DFT results

NaCrTiS4 (Cm), at 10 GPa
functional: HSE06
longest distance from Cr to its first shell of neighbours: 2.385 Å
change in volume: -17.09 %

IrRu5CrTi (#38), external pressure of 8 GPa
functional: r2SCAN
longest distance from Cr to its first shell of neighbours: 2.732 Å
change in volume: -2.567 %

CoCrNb (#74), external pressure of 12 GPa
functional: r2SCAN
longest distance from Cr to its first shell of neighbours: 2.368 Å
change in volume: -4.338 %

W7Cr2V3 (#71), +1.2% isotropic strain within the (100) plane
functional: r2SCAN
longest distance from Cr to its first shell of neighbours: 2.670 Å
strain normal to the (100) plane: -1.112 %